Simulation summary

## gas-phase ligand exchange MoH2Cp2 + SiH3N(CH3)2 → MoH(N(CH3)2)Cp2 + SiH4
PBE0-D3(BJ)//ωB97X-D3(BJ) results
remark: not checked against measurements; part of the path wasn't followed, so the barrier may be higher
ΔH‡(298 K) relative to separated reactants on the singlet surface: 222.8 kJ mol⁻¹

## the gas-phase reaction AlH2(iPr-amd) → AlH(CH3CH(CH3)NC(CH2)NCH(CH3)CH3) + H2, iPr-amd: N,N'-diisopropylacetamidinate
r2SCAN-D4//PBE0-D3(BJ) results
remark: the same calculation in ωB97M-V missed its lab check on main-group barriers
activation enthalpy at 298 K (one step): 194.7 kJ mol⁻¹

## gas-phase reaction WCp2H2 + H2O → WCpH2(OH) + CpH
r2SCAN-D4//PBE0-D3(BJ) results
remark: not checked against measurements; the barrier from the reactants' complex may be much higher
H<sub>TS</sub> − ΣH(separated reactants) at 298 K, one step: 137.8 kJ mol⁻¹

## the gas-phase reaction Ge(NiPr2)4 → GeH(NiPr2)3 + iPrN=CMe2
ωB97M-V//PBE0-D3(BJ) results
remark: not checked against measurements
enthalpy of activation at 298 K (one step): 272.9 kJ mol⁻¹
one-step activation free energy at 298 K and 1 bar: 271 kJ mol⁻¹
one-step activation free energy at 500 K and 1 bar: 271 kJ mol⁻¹
one-step activation free energy at 700 K and 1 bar: 272 kJ mol⁻¹

## the gas-phase reaction GaH3 → GaH + H2
CCSD(T)//PBE0-D3(BJ) results
remark: not checked against measurements
enthalpy of activation at 298 K (one step): 229.8 kJ mol⁻¹

## gas-phase addition pathway from MoOCl<sub>4</sub> + H<sub>2</sub>O to Mo(OH)<sub>2</sub>Cl<sub>4</sub>
r2SCAN-D4//ωB97X-D3(BJ) results
remark: not checked against measurements
ΔH‡(298 K) relative to separated reactants on the singlet surface: 90.8 kJ mol⁻¹

## gas-phase reaction MoH(NMe2)3 → Mo(NMe2)2 + HNMe2
r2SCAN-D4//PBE0-D3(BJ) results
remark: not checked against measurements; the saddle lies below the separated products; a ground state's spin is unsure; the products need a change of spin
enthalpy of activation at 298 K (one step): 167.8 kJ mol⁻¹

## the gas-phase reaction Hf(MeCp)2Me(OMe) + H2O → Hf(MeCp)2(OH)(OMe) + CH4
CCSD(T)//PBE0-D3(BJ) results
remark: not checked against measurements; the barrier from the reactants' complex may be much higher
H<sub>TS</sub> − ΣH(separated reactants) at 298 K, one step: 54.2 kJ mol⁻¹

## BCl<sub>3</sub> + N<sub>2</sub>H<sub>4</sub> → BCl<sub>2</sub>NHNH<sub>2</sub> + HCl (gas-phase protonolysis)
PBE0-D3(BJ)//ωB97X-D3(BJ) results
remark: the same calculation in ωB97M-V missed its lab check on activation energies
ΔH‡(298 K) relative to separated reactants on the singlet surface: -8.5 kJ mol⁻¹

## gas-phase reaction Ga(OEt) → Ga(OH) + C2H4
ωB97M(2)//PBE0-D3(BJ) results
remark: not checked against measurements
enthalpy of activation at 298 K (one step): 265.9 kJ mol⁻¹

## the gas-phase reaction Sc(OtBu)3 → Sc(OH)(OtBu)2 + Me2C=CH2
r2SCAN-D4//PBE0-D3(BJ) results
remark: not checked against measurements
enthalpy of activation at 298 K (one step): 242.5 kJ mol⁻¹

## the gas-phase reaction GeMe3(NiPr2) → GeMe3(NHiPr) + propene
ωB97M-V//PBE0-D3(BJ) results
remark: not checked against measurements
enthalpy of activation at 298 K (one step): 261.8 kJ mol⁻¹
one-step activation free energy at 298 K and 1 bar: 263 kJ mol⁻¹
one-step activation free energy at 500 K and 1 bar: 264 kJ mol⁻¹
one-step activation free energy at 700 K and 1 bar: 264 kJ mol⁻¹

## gas-phase reaction GeH3(tBu) → GeH2 + isobutane
PBE0-D3(BJ) results
remark: the same calculation in ωB97M-V missed its lab check
enthalpy of activation at 298 K (one step): 233.2 kJ mol⁻¹
one-step entropy change on activation at 298 K and 1 bar: 14 J/(mol K)

## gas-phase reaction TeMe2 + H2O → TeMe(OH) + CH4
CCSD(T)//PBE0-D3(BJ) results
remark: not checked against measurements; the barrier from the reactants' complex may be much higher
H<sub>TS</sub> − ΣH(separated reactants) at 298 K, one step: 261.9 kJ mol⁻¹

## gas-phase reaction Mo(NEt2)6 → Mo(NHEt)(NEt2)5 + C2H4
ωB97M-V//PBE0-D3(BJ) results
remark: not checked against measurements; the program warned about an electronic state; a species has a lower, rearranged form
enthalpy of activation at 298 K (one step): 264.6 kJ mol⁻¹
one-step activation free energy at 298 K and 1 bar: 266 kJ mol⁻¹
one-step activation free energy at 500 K and 1 bar: 265 kJ mol⁻¹
one-step activation free energy at 700 K and 1 bar: 263 kJ mol⁻¹

## the gas-phase reaction MoOF4 + Si(OH)(CH3)(OSiH3)2 → Mo(OSi(CH3)(OSiH3)2)(OH)F4, second reactant: a molecular model of a silanol beside a methyl; surface modeled: a low-k organosilicate
PW6B95-D3(BJ)//ωB97X-D3(BJ) results
remark: not checked against measurements
ΔH‡(298 K) relative to separated reactants on the singlet surface: 73.7 kJ mol⁻¹

## gas-phase reaction Sb(NiPr2)3 → Sb(NHiPr)(NiPr2)2 + propene
r2SCAN-D4//PBE0-D3(BJ) results
remark: not checked against measurements
enthalpy of activation at 298 K (one step): 251.2 kJ mol⁻¹

## reaction of SiH(CH<sub>3</sub>)<sub>3</sub> with SiH<sub>4</sub> to form CH<sub>3</sub>SiH(CH<sub>3</sub>)SiH<sub>3</sub> and CH<sub>4</sub> in the gas phase
CCSD(T)//ωB97X-D3(BJ) results
remark: not checked against measurements
ΔH‡(298 K) relative to separated reactants on the singlet surface: 325.9 kJ mol⁻¹

## Co(CH<sub>2</sub>CHCH<sub>2</sub>)(CO)<sub>3</sub> + HCOOH → Co(HCOO)(CO)<sub>3</sub> + CH<sub>3</sub>CHCH<sub>2</sub> (gas-phase protonolysis)
PBE0-D3(BJ)//ωB97X-D3(BJ) results
remark: the same calculation in ωB97M-V missed its lab check on activation energies
enthalpic barrier at 298 K from infinitely separated reactants along the triplet reaction path: 78.4 kJ mol⁻¹

## gas-phase reaction Te(OtBu)2 + NH3 → Te(NH2)(OtBu) + tBuOH
CCSD(T)//PBE0-D3(BJ) results
remark: not checked against measurements; the barrier from the reactants' complex may be much higher
H<sub>TS</sub> − ΣH(separated reactants) at 298 K, one step: 91.1 kJ mol⁻¹

## the gas-phase silylation TiF4 + SiH2Cl2 → Ti(SiHCl2)F3 + HF
PBE0-D3(BJ)//ωB97X-D3(BJ) results
remark: not checked against measurements
ΔH‡(298 K) relative to separated reactants on the singlet surface: 198.6 kJ mol⁻¹

## reaction of HfCl<sub>4</sub> with Si<sub>2</sub>H<sub>6</sub> to form Hf(SiH<sub>3</sub>)Cl<sub>3</sub> and SiH<sub>3</sub>Cl in the gas phase
PW6B95-D3(BJ)//ωB97X-D3(BJ) results
remark: not checked against measurements
ΔH‡(298 K) relative to separated reactants on the singlet surface: 134.6 kJ mol⁻¹

## abstraction SiH<sub>4</sub>(g) + H(g) → SiH<sub>3</sub>(g) + H<sub>2</sub>(g)
PW6B95-D3(BJ)//ωB97X-D3(BJ) results
remark: the same calculation in ωB97M-V missed its lab check on activation energies
activation enthalpy at 298 K relative to the separated reactants on the doublet surface: 5.2 kJ mol⁻¹

## the gas-phase reaction As(OiPr)3 → As(OH)(OiPr)2 + propene
PBE0-D3(BJ) results
remark: not checked against measurements
enthalpy of activation at 298 K (one step): 235.3 kJ mol⁻¹
one-step entropy change on activation at 298 K and 1 bar: 8 J/(mol K)